| formula | system | method | remark | core-level O 1s binding-energy shift (relative to its element's mean in the defect-free film) [eV] |
|---|---|---|---|---|
| underdense amorphous InGaZnO₄ of density 5.53 g/cm³ | O atom (neighbours Ga at 1.87 Å (which has 4 O), Zn at 1.96 Å (4 O), Zn at 2.02 Å (4 O), Zn at 2.07 Å (4 O)), pristine structure from quench run 7 | r²SCAN ΔSCF | not checked against measurements; a learned potential made the glass | 0.68 |